| Compound | Theory | Remark | n at 633 nm |
|---|---|---|---|
| a-Zn$_{0.66}$W$_{0.2}$Ge$_{0.14}$O$_{1.54}$ | r²SCAN with HSE06's shift | a learned potential made the glass | 1.952 |
| a-H-N-Si-B (31 at.% N, 30 at.% Si and 7 at.% B, balance H, 2.419 g/cm3) | r²SCAN with HSE06's shift | a learned potential made the glass; this method failed a lab check: refractive index | 2.124 |
| amorphous B48N44H8 at 2.924 g/cm³ | r²SCAN with HSE06's shift | a learned potential made the glass; this method failed a lab check: refractive index | 2.293 |
| a-Si$_{0.14}$C$_{0.3}$O$_{0.06}$H$_{0.5}$ (2.098 g/cm3) | r²SCAN with HSE06's shift | a learned potential made the glass; this method failed a lab check: refractive index | 1.978 |
| amorphous Si46C33H21 at 2.357 g/cm³ | r²SCAN with HSE06's shift | a learned potential made the glass; this method failed a lab check: refractive index | 2.768 |
| amorphous Zn67Al33 oxide | r²SCAN with HSE06's shift | a learned potential made the glass | 1.846 |
| a-Zn$_{0.5}$Ge$_{0.26}$Si$_{0.24}$O$_{1.5}$ | r²SCAN with HSE06's shift | a learned potential made the glass | 1.784 |
| amorphous N38H32Si30 at 2.522 g/cm³ | r²SCAN with HSE06's shift | a learned potential made the glass; this method failed a lab check: refractive index | 1.983 |
| a-B-H-N (32 at.% H and 31 at.% N, balance B, 2.618 g/cm3) | r²SCAN with HSE06's shift | a learned potential made the glass; this method failed a lab check: refractive index | 2.200 |
| amorphous Si93La7 oxide | r²SCAN with HSE06's shift | a learned potential made the glass | 1.493 |
| amorphous B50N50 at 2.370 g/cm³ | r²SCAN with HSE06's shift | a learned potential made the glass; this method failed a lab check: refractive index | 2.045 |
| a-Si$_{0.66}$La$_{0.34}$O$_{1.83}$ | r²SCAN with HSE06's shift | a learned potential made the glass | 1.701 |
| a-Zn$_{0.55}$Si$_{0.3}$In$_{0.15}$O$_{1.375}$ | r²SCAN with HSE06's shift | a learned potential made the glass | 1.821 |
| amorphous Si50B28La17Y5 oxynitride with 40% N | r²SCAN with HSE06's shift | a learned potential made the glass | 1.824 |
| a-Si-N-H (35 at.% N and 25 at.% H, balance Si, 2.564 g/cm3) | r²SCAN with HSE06's shift | a learned potential made the glass; this method failed a lab check: refractive index | 2.156 |
| a-B-N-H (30 at.% N and 11 at.% H, balance B, 1.821 g/cm3) | r²SCAN with HSE06's shift | a learned potential made the glass; this method failed a lab check: refractive index | 2.223 |